Computed values

rhombohedral Pd15P2 (space group R-3, #148) was studied in DFT (r2SCAN), where its ρa(300 K) equals 19 uOhm cm and its electrical resistivity along the c axis at 300 K equals 20 uOhm cm.